Simulation summary

| Compound | System | Functional | Remark | Shortest bond length In-Cl [Å] | Longest bond length In-Cl [Å] | Height above the adsorbate-free surface's top heavy atom [Å] |
|---|---|---|---|---|---|---|
| clean (100) surface of TiN | In atom (bonded to 3 Cl) of intact adsorbed InCl3, adsorbed at an areal density of 0.86/nm² | r2SCAN+rVV10 | partly dissociated, with a bond stretched by over 18% | 2.70 | 2.82 | 4.1 |